Computed values

compound & system & functional & remark & Mayer bond index of the breaking Hf···C bond & Mayer bond index of the breaking H···O bond \\
\hline
transition state of the gas-phase reaction HfCpCl3 + B(OH)(OSiH3)2 → Hf(OB(OSiH3)2)Cl3 + CpH & singlet path; second reactant: a molecular model of boron's hydroxyl; surface modeled: silica & ωB97X-D3(BJ) & another of the model's groups binds in the highest saddle, which may lie too low & 0.66 & 0.38 \\